First-principles data

## Ti₄Mn₂Ga₅ [P2/m]
DFT-r2SCAN results
Ti 3d electron count per atom (filled states): 3.0
titanium 3d band centre (filled states only, Fermi level at zero): -1.49 eV
Mn 3d electron count per atom (filled states): 5.6
manganese 3d band centre (filled states only, Fermi level at zero): -3.02 eV
Ga 4s electron count per atom (filled states): 1.1
gallium 4s band centre (filled states only, Fermi level at zero): -6.67 eV

## YRhGa₄ [Pmma]
DFT-r2SCAN results
Y 4d electron count per atom (filled states): 2.1
yttrium 4d band centre (filled states only, Fermi level at zero): -3.02 eV
Rh 4d electron count per atom (filled states): 8.3
rhodium 4d band centre (filled states only, Fermi level at zero): -3.64 eV
Ga 4s electron count per atom (filled states): 1.0
gallium 4s band centre (filled states only, Fermi level at zero): -7.19 eV

## MgMn₂Pt₃ [P4/mmm]
DFT-r2SCAN results
Mn 3d electron count per atom (filled states): 5.5
manganese 3d band centre (filled states only, Fermi level at zero): -3.45 eV
Pt 5d electron count per atom (filled states): 9.2
platinum 5d band centre (filled states only, Fermi level at zero): -3.62 eV

## Au₂Zn₂Al [Cmc2₁]
DFT-r2SCAN results
Au 5d electron count per atom (filled states): 9.7
gold 5d band centre (filled states only, Fermi level at zero): -5.46 eV
Zn 3d electron count per atom (filled states): 10
zinc 3d band centre (filled states only, Fermi level at zero): -7.83 eV
Al 3p electron count per atom (filled states): 2.9
aluminum 3p band centre (filled states only, Fermi level at zero): -4.11 eV